Calculated properties

| Formula | System | Method | Remark | Initial-state Zn 1s binding-energy shift (relative to its element's mean in the defect-free film) [eV] | Initial-state Zn 1s binding-energy shift (relative to the same atom without the defect) [eV] |
|---|---|---|---|---|---|
| amorphous In-Zn oxide (In:Zn = 1:5) | Zn atom (bonded to 4 O; 2.87 Å from the defect) at interstitial H (charge -1; as H on metal; nearest metals Zn at 1.6 Å, Zn at 1.6 Å, Zn at 2.6 Å, Zn at 2.7 Å and Zn at 2.9 Å) | DFT (r2SCAN) | not checked against measurements; a learned potential made the glass; the structure isn't a minimum in HSE06; usually not the lowest form at this charge; includes a lasting rearrangement of the glass; without the cell's charged background, about 0.2 eV higher per unit of positive charge; with the core hole its sign may differ | -0.09 | -0.01 |
| amorphous phase of InGaZnO4 (3 K/ps quench) | Zn atom (neighbours O at 1.97, 2.03 and 2.05 Å; H at 1.62 Å; nearest metal Zn at 2.77 Å; 1.62 Å from the defect) at an O vacancy with one H 2.2 Å away (charge -1; as H on metal; the missing O was bonded to 2 Ga and 1 Zn; the metals nearest to the vacant site are Ga at 1.6 Å, Ga at 1.6 Å, Zn at 2.1 Å, Ga at 3.2 Å and Zn at 3.4 Å) | DFT (r2SCAN) | not checked against measurements; a learned potential made the glass; metals trap two of the electrons, and in HSE06 such forms are almost never as stable as charge +1; without the cell's charged background, about 0.2 eV higher per unit of positive charge; with the core hole its sign may differ | 0.72 | 0.34 |